First-principles data

## CaMg3GeN4 (I41/a)
HSE06 results
theoretical lowest direct bandgap: 3.52 eV
theoretical Eg (with SOC): 3.42 eV
density: 3.52 g/cc
ΔE vs. competing phases: -23 meV atom⁻¹

## InO3Sc (P63/mmc)
r2SCAN results
mean atomic volume: 13 Å³/atom

## AsHf2Te2 (R-3m)
r²SCAN+rVV10 results
net magnetization: 0.0 μB per atom

## ordered ZnTe0.25Se0.75 (I-42m), (110) facet
r²SCAN+rVV10 results
surface formation energy: 0.5 J/m^2

## Pb2EuI6 (R-3m)
r²SCAN+rVV10 results
remark: without scattering by spins
Tr(κL)/3 of the isotopically pure material at 300 K (BTE, r2SCAN functional): 0.67 W m⁻¹ K⁻¹

## Ti3Nb (Pmmn)
r²SCAN, from the Fermi surface results
average Drude plasma frequency: 3.93 eV

## perovskite FeO3Sr
Meep, on r²SCAN results
248 nm extinction ratio as a wire-grid polarizer: 3.4 dB
WGP transmittance at 248 nm: 57 %

## AsSc5Se4 (Immm)
anisotropic Eliashberg theory in r²SCAN results
anisotropic Migdal–Eliashberg critical temperature Tc calculated with r²SCAN: 3.5 K